Simulation summary

RbPdNpSe3 [P21/m]
functional: r2SCAN+rVV10
cell volume per atom: 29.0 Å3/atom

K3Cu2InF9 [C2/m]
functional: r2SCAN+U
cell volume per atom: 14.5 Å3/atom

ordered Hf0.5Zr0.5Ir [Cmcm]
functional: r²SCAN
cell volume per atom: 18.1 Å3/atom

Cs2LiGdAt6 [Fm-3m]
functional: r2SCAN+rVV10
cell volume per atom: 45.7 Å3/atom

CuHfF6 [Fm-3m]
functional: r²SCAN
cell volume per atom: 16.1 Å3/atom

Y2AgAu3Al4 [P-4m2]
functional: r²SCAN
cell volume per atom: 19.5 Å3/atom

Rb2LaInBr6 [P21/c]
functional: r2SCAN+rVV10
cell volume per atom: 38.0 Å3/atom

CaMgNi10 [Pmmm]
functional: r²SCAN
cell volume per atom: 12.9 Å3/atom

Nb2RhAu [P4/mmm]
functional: r²SCAN
cell volume per atom: 16.5 Å3/atom

Rb2CaCuF6 [P4/mmm]
functional: r2SCAN+U
cell volume per atom: 15.5 Å3/atom

BaCaLa2Pt [P4/mmm]
functional: r²SCAN
cell volume per atom: 40.0 Å3/atom

Ca5In2As6 [Pbam]
functional: r2SCAN+rVV10
cell volume per atom: 25.0 Å3/atom

Y5Sc [P-62m]
functional: r²SCAN
cell volume per atom: 32.2 Å3/atom

RbPtUTe3 [Cmcm]
functional: r2SCAN+rVV10
cell volume per atom: 32.0 Å3/atom

Sr3BCNCl2 [Pnma]
functional: r²SCAN
cell volume per atom: 21.7 Å3/atom

Ni5Pt2 [C2/c]
functional: r²SCAN
cell volume per atom: 12.1 Å3/atom